[r²SCAN, with a core hole] monoclinic B2 Bi1 In1 O6 (C2, #5), element: B: average B 1s core-electron binding energy (CEBE) in the core-hole approach = 188.82 eV, site-to-site spread in B 1s binding energy (max − min) = 0.00 eV